| compound | system | theory | remark | result |
|---|---|---|---|---|
| amorphous In-Ga-O with In:Ga = 3:1 | In atom (bonded to 5 O at 2.11 to 2.18 Å), defect-free, melt-quenched sample 2 | r2SCAN with semicore states | such values missed their lab check, which had only other elements; a learned potential made the glass; the sign means little, as η is near 1 | quadrupole coupling C_Q of ¹¹⁵In 193 MHz |
| a-InGaZnO₄ (cooling rate 3 K/ps) | In atom (bonded to 5 O; to 6 O without the defect; 2.14 Å from the defect) at an O vacancy (charge 0; the missing O was bonded to 3 In; nearest metals In at 1.9 Å, In at 2.0 Å, In at 2.1 Å, Zn at 2.9 Å and Ga at 3.4 Å) | HSE06 on r2SCAN geometries | such values missed their lab check, which had only other elements; a learned potential made the glass | quadrupole coupling C_Q of ¹¹⁵In -221 MHz |
| amorphous 10:1:1 indium-gallium-zinc oxide | In atom (bonded to 6 O; 3.62 Å from the defect) at interstitial H (charge -1; as H on metal; nearest metals In at 1.8 Å, In at 2.0 Å, Ga at 3.2 Å, In at 3.3 Å and Zn at 3.5 Å) | LAK on r2SCAN geometries | such values missed their lab check, which had only other elements; a learned potential made the glass; usually not the lowest form at this charge | quadrupole coupling C_Q of ¹¹⁵In 194 MHz |
| amorphous In₂O₃ | In atom (bonded to 6 O; 2.72 Å from the defect) at interstitial H (charge -1; as a hydroxyl; nearest metals In at 2.6 Å, In at 2.7 Å, In at 3.0 Å, In at 3.2 Å and In at 3.2 Å) | LAK on r2SCAN geometries | such values missed their lab check, which had only other elements; a learned potential made the glass; it may ionize in a larger cell; metals trap two of the electrons, and in HSE06 such forms are almost never as stable as charge +1; includes a lasting rearrangement of the glass | quadrupole coupling C_Q of ¹¹⁵In 258 MHz |
| amorphous In-Ga-Zn oxide (In:Ga:Zn = 4:1:1) | In atom (with a share of the trapped electrons; neighbours O at 2.14, 2.23 and 2.27 Å; nearest metal In at 2.88 Å; 3.55 Å from the defect) at interstitial H (charge -1; as a hydroxyl; nearest metals Zn at 2.2 Å, In at 2.4 Å, In at 2.6 Å, Ga at 2.7 Å and Zn at 3.2 Å) | HSE06 on r2SCAN geometries | such values missed their lab check, which had only other elements; a learned potential made the glass; the structure isn't a minimum in HSE06; metals trap two of the electrons, and in HSE06 such forms are almost never as stable as charge +1; includes a lasting rearrangement of the glass | quadrupole coupling C_Q of ¹¹⁵In -273 MHz; field-gradient asymmetry η 0.50 |
| amorphous In-Ga-Zn oxide (In:Ga:Zn = 2:1:1) | In atom (with a share of the trapped electrons; neighbours O at 2.11, 2.13 and 2.21 Å; nearest metal In at 2.93 Å; 2.74 Å from the defect) at interstitial H (charge -1; as a hydroxyl; nearest metals Ga at 2.5 Å, Ga at 2.6 Å, In at 2.7 Å, In at 2.7 Å and In at 2.8 Å) | LAK on r2SCAN geometries | such values missed their lab check, which had only other elements; a learned potential made the glass; metals trap two of the electrons, and in HSE06 such forms are almost never as stable as charge +1; includes a lasting rearrangement of the glass | quadrupole coupling C_Q of ¹¹⁵In -291 MHz; field-gradient asymmetry η 0.70 |
| amorphous 5:1:3 indium-gallium-zinc oxide | In atom (bonded to 6 O; 3.89 Å from the defect) at an O vacancy holding two H (charge 0; as two H on metals; the missing O was bonded to 2 In and 1 Zn; nearest metals In at 2.1 Å, In at 2.1 Å, Zn at 2.2 Å, In at 3.2 Å and Zn at 3.2 Å) | HSE06 on r2SCAN geometries | such values missed their lab check, which had only other elements; a learned potential made the glass | quadrupole coupling C_Q of ¹¹⁵In 169 MHz |
| amorphous In-Ga oxide (In:Ga = 1:1) | In atom (bonded to 6 O; to 5 O without the defect; 3.34 Å from the defect) at an O vacancy holding one H (charge +1; as H on metal; the missing O was bonded to 3 In and 1 Ga; nearest metals Ga at 1.8 Å, In at 2.3 Å, In at 2.4 Å, Ga at 3.2 Å and In at 3.3 Å) | HSE06 on r2SCAN geometries | such values missed their lab check, which had only other elements; a learned potential made the glass | quadrupole coupling C_Q of ¹¹⁵In 299 MHz |
| amorphous 5:1:6 indium-gallium-zinc oxide | In atom (bonded to 5 O at 2.07 to 2.19 Å), defect-free, melt-quenched sample 3 | r2SCAN | such values missed their lab check, which had only other elements; a learned potential made the glass | quadrupole coupling C_Q of ¹¹⁵In 153 MHz; field-gradient asymmetry η 0.65 |
| amorphous In-Ga-Zn oxide (In:Ga:Zn = 3:1:2) | In atom (bonded to 5 O; 2.33 Å from the defect) at an O vacancy (charge +2; the missing O was bonded to 3 In and 1 Zn; nearest metals Zn at 1.9 Å, In at 2.3 Å, In at 2.4 Å, In at 2.6 Å and In at 3.4 Å) | LAK on r2SCAN geometries | such values missed their lab check, which had only other elements; a learned potential made the glass; includes a lasting rearrangement of the glass | quadrupole coupling C_Q of ¹¹⁵In -121 MHz |
| amorphous 3:1:1 indium-gallium-zinc oxide | In atom (bonded to 6 O at 2.10 to 2.44 Å), defect-free, melt-quenched sample 1 | LAK on r2SCAN geometries | such values missed their lab check, which had only other elements; a learned potential made the glass | quadrupole coupling C_Q of ¹¹⁵In 118 MHz |
| amorphous In-Ga-Zn oxide (In:Ga:Zn = 4:2:3) | In atom (bonded to 5 O; to 4 O without the defect; 2.74 Å from the defect) at interstitial H (charge -1; as a hydroxyl; nearest metals Zn at 2.3 Å, Ga at 2.3 Å, Zn at 2.6 Å, Zn at 2.7 Å and In at 2.7 Å) | HSE06 on r2SCAN geometries | such values missed their lab check, which had only other elements; a learned potential made the glass; metals trap two of the electrons, and in HSE06 such forms are almost never as stable as charge +1 | quadrupole coupling C_Q of ¹¹⁵In 160 MHz |